{"compound": "β-Si₃N₄", "space_group": "P6₃/m, hexagonal", "system": "Si antisite on the N site paired with an O-for-N substitution, charge -1, spin 1/2, on the N site with 3 Si at a mean 1.74 Å and the N site with 3 Si at a mean 1.74 Å, about C1 symmetry, nucleus: Si with 1 O at 1.66 Å, 2 N at 1.73 to 1.75 Å and 1 Si at 2.17 Å, 3.22 Å from the atom with the most spin", "method": "HSE06", "remark": "the isotropic part lacks core polarization", "Si-29 contact hyperfine constant [MHz]": -29.0, "silicon-29 dipolar hyperfine coupling constant (A∥ − A_iso)/2 [MHz]": -3.60}
{"compound": "diamond cubic Si", "space_group": "Fd-3m", "system": "Te on Si's site next to interstitial F, charge 0, spin 1/2, about C3v symmetry, nucleus: Si with 1 F at 1.72 Å, 3 Si at 2.36 Å and 1 Te at 2.90 Å, 4.5 Å from the atom with the most spin", "method": "PBEsol on HSE06 geometries", "remark": "the cell is far too small for this state; sensitive to the k-mesh; rough, as it's sensitive to the k-mesh; the isotropic part lacks core polarization", "Si-29 contact hyperfine constant [MHz]": -32.1, "silicon-29 dipolar hyperfine coupling constant (A∥ − A_iso)/2 [MHz]": 0.02}